formula  case  method  remark  soft phonon frequency for polarization along b [cm^-1]  ratio of the soft-mode dielectric strength to the ionic permittivity along c
Y-substituted anatase TiO₂ with 2 Y on the Ti sublattice and 1 vacancy on the O sublattice per 12 f.u.  most stable of the configurations tested, unstressed, P1 space group, axes in the ideal anatase setting with a ≤ b  r²SCAN+rVV10  this method missed its lab check; the cell is polar, so this may be a frozen ferroelectric's response  99  0.24